Computed values

At the B2GP-PLYP-D3(BJ)//ωB97X-D3(BJ) level, the appearance of Br⁺ from gaseous SiBr₂I₂ under electron impact (co-products: SiBrI₂ + 2 e⁻) (remark: not checked against measurements) shows a thermochemical threshold energy at 0 K of 15.26 eV.

According to CCSD(T)//ωB97X-D3(BJ), the gas-phase dissociative ionization e⁻ + ZnMe(OiPr) → ZnMe⁺ + OiPr + 2 e⁻ (remark: not checked against measurements) has a thermochemical threshold energy at 0 K of 11.30 eV.

According to B2GP-PLYP-D3(BJ)//ωB97X-D3(BJ), the EI fragmentation CF₃CF₂CH₃ + e⁻ → [CH₃]⁺ + C₂F₅ + 2e⁻ (gas phase) (parent molecule: 1,1,1,2,2-pentafluoropropane) (remark: this method's mean absolute error is over its lab check's limit) has a thermochemical threshold energy at 0 K of 13.91 eV.

At the PBE0-D3(BJ)//ωB97X-D3(BJ) level, gas-phase negative ion formation via e⁻ + SnH₃(SiH₃) → SnH₂(SiH₃)⁻ + H (remark: not checked against measurements) shows a thermochemical threshold energy at 0 K of 0.91 eV.

At the B2GP-PLYP-D3(BJ)//ωB97X-D3(BJ) level, the gas-phase DEA reaction TiCl₃(NSi₂H₆) + e⁻ → TiCl₂(NSi₂H₆) + Cl⁻ (remark: not checked against measurements) shows a thermochemical threshold energy at 0 K of 0.74 eV.

At the r2SCAN-D4//ωB97X-D3(BJ) level, the gas-phase DEA reaction BF₂(OH) + e⁻ → BF(OH) + F⁻ (remark: not checked against measurements) shows a thermochemical threshold energy at 0 K of 3.79 eV.

According to r2SCAN-D4//ωB97X-D3(BJ), the Ir(CO)₄⁺ + SiH₃ + 2e⁻ channel in electron ionization of gas-phase Ir(SiH₃)(CO)₄ (remark: not checked against measurements) has a thermochemical threshold energy at 0 K of 9.92 eV.

According to r2SCAN-D4//ωB97X-D3(BJ), the I⁻ + AlF⁺ ion-pair channel of gas-phase AlFI under electron impact (remark: not checked against measurements) has a thermochemical threshold energy at 0 K of 8.21 eV.

According to B2GP-PLYP-D3(BJ)//ωB97X-D3(BJ), the appearance of F⁺ from gaseous HfF₄ under electron impact (co-products: HfF₃ + 2 e⁻) (remark: not checked against measurements) has a thermochemical threshold energy at 0 K of 24.29 eV.

According to ωB97M-V//ωB97X-D3(BJ), the gas-phase dissociative electron attachment e⁻ + 2-C5F8 → CF3CFCCCF3⁻ + F (parent molecule: octafluoro-2-pentyne) (remark: not checked against measurements) has a thermochemical threshold energy at 0 K of 1.57 eV.

At the B2GP-PLYP-D3(BJ)//ωB97X-D3(BJ) level, the gas-phase dissociative ionization e⁻ + SiMe(OH)2 → Si(OH)2 + CH3⁺ + 2 e⁻ (remark: not checked against measurements) shows a thermochemical threshold energy at 0 K of 11.48 eV.

According to ωB97M-V//ωB97X-D3(BJ), the gas-phase dissociative electron attachment e⁻ + MoO2(NEtMe) → MoO2⁻ + NEtMe (remark: not checked against measurements) has a thermochemical threshold energy at 0 K of 1.74 eV.

According to PBE0-D3(BJ)//ωB97X-D3(BJ), the gas-phase dissociative electron attachment e⁻ + Co(MeCp)2 → Co(MeCp)⁻ + MeCp (remark: not checked against measurements) has a thermochemical threshold energy at 0 K of 2.80 eV.

According to ωB97M-V//ωB97X-D3(BJ), the gas-phase dissociative ionization e⁻ + SiCl2(NEtMe) → SiCl2 + NEtMe⁺ (rearranged) + 2 e⁻ (remark: not checked against measurements) has a thermochemical threshold energy at 0 K of 7.28 eV.

According to B2GP-PLYP-D3(BJ)//ωB97X-D3(BJ), the gas-phase ion-pair formation e⁻ + BH(OMe) → BH⁻ + OCH3⁺ (rearranged) + e⁻ (remark: not checked against measurements) has a thermochemical threshold energy at 0 K of 12.23 eV.

According to ωB97M-V//ωB97X-D3(BJ), the gas-phase dissociative electron attachment e⁻ + GaMe(OSiMe3) → Ga(OSiMe3) + CH3⁻ (remark: not checked against measurements) has a thermochemical threshold energy at 0 K of 0.69 eV.

At the ωB97M-V//ωB97X-D3(BJ) level, gas-phase negative ion formation via e⁻ + CHBrI₂ → CHBrI⁻ + I (remark: not checked against measurements) shows a thermochemical threshold energy at 0 K of 0.06 eV.

According to r2SCAN-D4//ωB97X-D3(BJ), the gas-phase dissociative electron attachment e⁻ + MoOCl(OtBu) → MoO(OtBu) + Cl⁻ (remark: not checked against measurements) has a thermochemical threshold energy at 0 K of 0.82 eV.

According to CCSD(T)//ωB97X-D3(BJ), the Br⁻ + CCl⁺ ion-pair channel of gas-phase CClBr under electron impact (remark: not checked against measurements) has a thermochemical threshold energy at 0 K of 8.11 eV.

According to r2SCAN-D4//ωB97X-D3(BJ), electron-impact cracking of SiF₃Cl gas to SiF₂Cl⁺ + F + 2e⁻ (remark: not checked against measurements) has a thermochemical threshold energy at 0 K of 15.41 eV.

At the ωB97M-V//ωB97X-D3(BJ) level, the gas-phase dissociative ionization e⁻ + AlH(NEt2) → AlH⁺ + NEt2 + 2 e⁻ (remark: not checked against measurements) shows a thermochemical threshold energy at 0 K of 10.44 eV.

At the ωB97M-V//ωB97X-D3(BJ) level, dissociative ionization of gaseous ScH₂(NH₂) by electron impact to give rearranged ScH(NH₂)⁺, neutral H and 2 outgoing electrons (remark: not checked against measurements; a ground state's spin is unsure) shows a thermochemical threshold energy at 0 K of 9.47 eV.

At the B2GP-PLYP-D3(BJ)//ωB97X-D3(BJ) level, the gas-phase DEA reaction Nb(O)H₂ + e⁻ → Nb(O)H + H⁻ (remark: not checked against measurements) shows a thermochemical threshold energy at 0 K of 2.33 eV.

At the ωB97M-V//ωB97X-D3(BJ) level, the gas-phase dissociative ionization e⁻ + ZnClI → ZnI⁺ + Cl + 2 e⁻ (remark: not checked against measurements) shows a thermochemical threshold energy at 0 K of 12.62 eV.

According to ωB97M-V//ωB97X-D3(BJ), the gas-phase dissociative electron attachment e⁻ + AcOnBu → CH3CH2CH2CH2O + CH3CO⁻ (parent molecule: butyl acetate) (remark: not checked against measurements) has a thermochemical threshold energy at 0 K of 3.80 eV.

According to B2GP-PLYP-D3(BJ)//ωB97X-D3(BJ), the gas-phase dissociative ionization e⁻ + HCOF → CHF + O⁺ + 2 e⁻ (remark: not checked against measurements) has a thermochemical threshold energy at 0 K of 21.65 eV.

At the B2GP-PLYP-D3(BJ)//ωB97X-D3(BJ) level, the gas-phase DEA reaction LaOBr + e⁻ → LaBr + O⁻ (remark: not checked against measurements; a ground state's spin is unsure) shows a thermochemical threshold energy at 0 K of 6.23 eV.

At the PBE0-D3(BJ)//ωB97X-D3(BJ) level, the gas-phase dissociative ionization e⁻ + 1-C4H8 → CH3CHCHCH2 + H⁺ + 2 e⁻ (parent molecule: 1-butene) shows a thermochemical threshold energy at 0 K of 16.98 eV.

According to PBE0-D3(BJ)//ωB97X-D3(BJ), the appearance of F⁺ from gaseous CFClI under electron impact (co-products: CClI + 2 e⁻) (remark: not checked against measurements) has a thermochemical threshold energy at 0 K of 21.84 eV.

At the PBE0-D3(BJ)//ωB97X-D3(BJ) level, the gas-phase dissociative ionization e⁻ + GeCl3(NEt2) → GeCl2(NEt2)⁺ + Cl + 2 e⁻ (remark: not checked against measurements) shows a thermochemical threshold energy at 0 K of 10.93 eV.

According to PBE0-D3(BJ)//ωB97X-D3(BJ), the gas-phase DEA reaction SnH₂I + e⁻ → SnHI + H⁻ (remark: not checked against measurements) has a thermochemical threshold energy at 0 K of 1.02 eV.

At the CCSD(T)//ωB97X-D3(BJ) level, the gas-phase dissociative electron attachment e⁻ + CrBr4 → CrBr3⁻ + Br (remark: not checked against measurements; a large triples correction) shows a thermochemical threshold energy at 0 K of -1.83 eV.